DFT results

r2SCAN+rVV10 predicts that YAl3N4 (space group Cm) has an atomic volume of 12.2 Å3/atom.